Si<sub>2</sub>N<sub>2</sub>O (disilicon dinitride oxide) (#36), point defect Al<sub>Si</sub>, defect charge -1, C1 point symmetry; HSE06 at r2SCAN's lattice; d(Al–O) at the defect 1.715 Å
(0001) surface of α-quartz (SiO<sub>2</sub>) with 9.7 geminal silanol groups per nm², Al atom (bonded to O and 2 C, and to O of the surface) of intact adsorbed AlMe2(OiPr), surface coverage 0.70 nm⁻²; r2SCAN+rVV10; bond distance R(Al–O) 1.78 Å; distance from Al to its nearest bonded C neighbour 1.95 Å; longest Al–C bond length 1.96 Å; adsorbate–surface Al–O bond length 1.95 Å; perpendicular height above the outermost heavy atom of the adsorbate-free substrate 1.8 Å
bare (0001) surface of α-Al<sub>2</sub>O<sub>3</sub>, surface Al atom (bonded to 3 O, and to O of the adsorbate; 0.4 Å above the adsorbate-free surface's top heavy atom) beside reacted acetylacetone (enol) (split into C5H7O2 (on Al) and H (on O)), surface coverage 0.73 nm⁻²; r2SCAN+rVV10 (remark: other products may be lower); bond distance R(Al–O) 1.73 Å; surface–adsorbate Al–O bond length 1.88 Å